{"compound": "a Ge vacancy near the interface of SiO2 on Si0.75Ge0.25(001) strained to Si", "system": "2.1 Å into the Si0.75Ge0.25 from interface 1, at a site bonded to 1 Ge + 3 Si", "method": "HSE06", "remark": "one site in one model; one charge is only metastable; the defect moves or rebonds away from this site; includes a wider rearrangement of the stack; its rebonding leaves an atom further out short of a bond; this method missed its lab check; includes rebonding", "energy gained by relaxing the defect in charge state -1 from the geometry of charge state -2 [eV]": 0.68, "ΔQ (-1/-2) [amu^½ Å]": 11.6}